With HSE06 hybrid DFT, we obtain for HfVZrCrN$_4$ in Pmm2, orthorhombic (remark: doubtful: the cell and its end members may not have kept one structure) a ΔH$_{mix}$ relative to Hf$_2$ZrCrN$_4$ (Pmmm) and V$_2$ZrCrN$_4$ (Pmmm) of -37.54 meV/atom. With HSE06 hybrid DFT, we obtain for a Si-on-Al substitution ($\mathrm{Si_{Al}}$) in strontium iron aluminum oxide (Sr$_2$FeAlO$_6$) in P4/mmm, tetragonal (1-in-4 replacement) (remark: doubtful) a near-Fermi-level density of states (DOS, window half-width ≈ 0.4 eV) of 0.091 states/eV per atom, a spin polarization P close to the Fermi level of -24.34 % and a total spin moment per cell of 15.1 μB. With GGA-PBEsol, we obtain for intermetallic Mn$_4$CoCu$_7$Al$_4$ in P-43m, cubic a computed E$_{gap}$ of 0.00 eV. With r2SCAN meta-GGA, we obtain for FeRh4ZnPb2 in P4/mmm a magnetic moment per atom of 0.52 Bohr magnetons per atom. Calculations on an As-on-C substitution ($\mathrm{As_{C}}$) in CN in Pnnm, orthorhombic (1-in-16 replacement) with vdW-DF-C09 yield a total spin moment per cell of 1 μB and a maximum local spin moment of 0.275 μB. With GGA-PBEsol, we obtain for Pt substituting for Al in AgAlO2 in P63/mmc (1 in 8) (remark: doubtful) a total spin moment per cell of 0.178 μB and a maximum local spin moment of 0.072 μB. Calculations on sodium calcium phosphide (NaCaP) in F-43m, cubic with GGA-PBEsol (remark: without LO-TO splitting) yield a highest-frequency Γ mode without LO–TO splitting of 233 1/cm. With rev-vdW-DF2, we obtain for the (100) surface of YCoRuGe2 in I-4m2 (8.1 Å film) (remark: doubtful: it includes the strain energy of another functional's geometry) a surface formation energy of 2.02 J/m2. Calculations on the neutral Li interstitial ($\mathrm{Li_{i}}$) in ordered K$_3$OCl$_{0.5}$Br$_{0.5}$ in Cmmm, orthorhombic (relative to the pure elements, supercell of 30 atoms) with vdW-DF2 (remark: doubtful: it includes the strain energy of another functional's geometry) yield an energy of formation of 0.11 eV. Calculations on a neutral Al-on-Li antisite defect ($\mathrm{Al_{Li}}$) in spinel LiAl$_5$O$_8$ (relative to the pure elements, supercell of 56 atoms) with r2SCAN meta-GGA yield an energy of formation of 7.03 eV. Calculations on an Au-on-Ni substitution ($\mathrm{Au_{Ni}}$) (14-fold site) in nickel germanide (Ni$_2$Ge) in P6$_3$/mmc, hexagonal (1-in-24 replacement) with GGA-PBEsol yield a near-Fermi-level density of states (DOS, window half-width ≈ 0.4 eV) of 0.565 states/eV per atom. Calculations on the (110) surface of intermetallic HfCoNiGa in F-43m, cubic (8.5 Å thick) with HSE06 hybrid DFT (remark: doubtful: the k-mesh, or the interpolation on it, may be too coarse) yield a work function Φ of 4.22 eV. With HSE06 hybrid DFT, we obtain for the (001) surface of Sr2Pd2In3 in C2/m (20.9 Å film) a work function Φ of 3.62 eV. Calculations on Zr3PdZn2 in P4/mmm with PET-OMat-S (machine-learned potential) yield a ΔH$_f$ of -0.39 eV per atom. With GGA-PBEsol, we obtain for the (110) surface of intermetallic Hf$_2$MnRh in Fm-3m, cubic (6.7 Å thick) a surface formation energy of 2.32 J/m2. Calculations on the (001) surface of ruthenium arsenide (RuAs$_3$) in P-1, triclinic (11.6 Å thick) with r2SCAN meta-GGA yield a surface formation energy of 1.27 J/m2.